Simulation summary

Within WC, ordered ZrNiGe₀.₂₅Si₀.₇₅ (Pm) is found to have a near-Fermi-level density of states (DOS, window half-width ≈ 0.4 eV) of 0.484 states/eV per atom.